Calculated properties

monoclinic HfO2 [P21/c], Lu on Hf's site next to Nb on Hf's site, charge -1, spin 1/2, about C1 symmetry, nucleus: Lu with 7 O at 2.15 to 2.34 Å, part of the defect, 3.29 Å from the atom with the most spin | PBEsol on HSE06 geometries | Voronoi spin population of the atom: 0.001 electrons